First-principles data

Crystal, Case, Theory, Remark, Transition level above valence band of In0.5Ga0.5As (+2/+1) [eV]
"As dangling bond (backed by one As, one Ga and one In) with O in place of the As near the interface of Al2O3 on As-terminated In0.5Ga0.5As(001)", "0.9 Å below the upper Al2O3/As-terminated In0.5Ga0.5As(001) interface (interface 1), in the In0.5Ga0.5As", TASK, one site in one model; one charge is only metastable; the defect moves or rebonds away from this site; its depth differs with its charge; the same calculation in HSE06 missed its lab check, -1.82